1. Ga3NPSb (space group Imm2): r2SCAN meta-GGA a-axis length 3.708 Å, lattice constant b 3.852 Å, lattice parameter c 16.21 Å, D$_{calc}$ 5.392 g/cm^3, average nearest-neighbor distance 2.248 Å, shortest interatomic distance 2.082 Å
2. CdCu$_{2}$S$_{2}$Se$_{2}$Sn (space group C2, monoclinic), lead on the tin site (PbSn), substituted fraction x = 1/4: r2SCAN meta-GGA a-axis length 12.58 Å, lattice constant b 5.726 Å, lattice parameter c 5.737 Å, average distance from the dopant site to its 4 nearest neighbors 2.645 Å, per-atom volume change ΔV/V$_{0}$ 1.057 %
3. CuO$_{7}$Si$_{2}$Sr$_{2}$ (space group P-42$_{1}$m, tetragonal), lithium on the copper site (LiCu), substituted fraction x = 1/4: r2SCAN meta-GGA a-axis length 8.035 Å, lattice parameter c 5.109 Å, average distance from the dopant site to its 4 nearest neighbors 1.963 Å, per-atom volume change ΔV/V$_{0}$ -1.017 %
4. Pd$_{3}$Si$_{4}$Sr$_{2}$Zn (space group C222, orthorhombic), copper on the palladium site (CuPd) (4-fold site), substituted fraction x = 1/9: r2SCAN meta-GGA a-axis length 6.021 Å, lattice constant b 6.018 Å, lattice parameter c 10.20 Å, average distance from the dopant site to its 4 nearest neighbors 2.510 Å, per-atom volume change ΔV/V$_{0}$ -0.420 %
5. SrScPd2Al (space group I-4m2), Sn substituting for Al, 1 in 5: r2SCAN meta-GGA a-axis length 4.308 Å, lattice parameter c 11.86 Å, average distance from the dopant site to its 4 nearest neighbors 2.793 Å, per-atom volume change ΔV/V$_{0}$ 1.141 %
6. Al$_{2}$Ti (space group Cmmm, orthorhombic), ruthenium on the aluminum site (RuAl) (site 1 of 3), with 4.17% ruthenium: r2SCAN meta-GGA a-axis length 3.912 Å, lattice constant b 12.03 Å, lattice parameter c 3.984 Å, average distance from the dopant site to its 12 nearest neighbors 2.753 Å, per-atom volume change ΔV/V$_{0}$ -0.583 %
7. Mo$_{3}$NbSe$_{4}$Te$_{4}$ (space group P3m1, trigonal), indium on the molybdenum site (InMo) (next to 6 Se), substituted fraction x = 1/9: r2SCAN+rVV10 a-axis length 3.512 Å, lattice parameter c 26.91 Å, average distance from the dopant site to its 6 nearest neighbors 2.784 Å, per-atom volume change ΔV/V$_{0}$ 2.248 %
8. CaPtGeSi2 (space group I4mm): r2SCAN meta-GGA a-axis length 4.279 Å, lattice parameter c 10.02 Å
9. NiSe$_{2}$ (space group I4$_{1}$/amd, tetragonal): DFT (PBEsol) a-axis length 6.876 Å, lattice parameter c 9.705 Å
10. PbRb$_{2}$Te$_{2}$ (space group Ibam, orthorhombic): r2SCAN meta-GGA a-axis length 8.254 Å, lattice constant b 14.90 Å, lattice parameter c 7.666 Å
11. AsHfPZr (space group P-6m2, hexagonal), sulfur on the phosphorus site (SP), substituted fraction x = 1/8: r2SCAN meta-GGA a-axis length 3.738 Å, lattice parameter c 12.59 Å, average distance from the dopant site to its 6 nearest neighbors 2.595 Å, per-atom volume change ΔV/V$_{0}$ -0.248 %
12. Cd6SeTe5 (space group P1): r2SCAN meta-GGA a-axis length 4.584 Å, lattice constant b 7.508 Å, lattice parameter c 12.12 Å
13. HfZr4TiN6 (space group Pm), C substituting for N (next to 2 Ti and 4 Zr), 1 in 12: r2SCAN meta-GGA a-axis length 5.565 Å, lattice constant b 3.209 Å, lattice parameter c 7.839 Å, average distance from the dopant site to its 6 nearest neighbors 2.232 Å, per-atom volume change ΔV/V$_{0}$ 0.705 %
14. Ga$_{4}$Ir$_{5}$Ru (space group P4/mmm, tetragonal): r2SCAN meta-GGA a-axis length 2.844 Å, lattice parameter c 17.20 Å, D$_{calc}$ 16.01 g/cm^3, average nearest-neighbor distance 2.638 Å, shortest interatomic distance 2.621 Å
15. Al$_{2}$InY$_{5}$ (space group Fmmm, orthorhombic): r2SCAN meta-GGA a-axis length 11.14 Å, lattice constant b 11.14 Å, lattice parameter c 14.39 Å
16. L12 Pd$_{3}$Sn (space group Pm-3m, cubic), nickel on the palladium site (NiPd), with 2.08% nickel: r2SCAN meta-GGA a-axis length 3.997 Å, average distance from the dopant site to its 12 nearest neighbors 2.786 Å, per-atom volume change ΔV/V$_{0}$ -0.262 %